DFT results

formula; case; theory; remark; e²qQ/h for ²⁵Mg [MHz]
rock salt MgO; Co-for-Mg substitution, charge +2, spin 1/2, about D3d symmetry, nucleus: Mg with 6 O at 2.07 to 2.13 Å, 2.99 Å from the atom with the most spin, mean of 12 alike; DD-PBE0 on HSE06 geometries; the sign means little, as η is near 1; 2.01